First-principles data

| Crystal | Method | Favored charge state with the Fermi energy at the gap centre [e] | Most positive stable charge state [e] | Minimum stable charge state [e] |
|---|---|---|---|---|
| Br on Se's site in free-standing monolayer 2H-WSe2 | dielectric-dependent range-separated hybrid r²SCAN | 1 | 1 | -1 |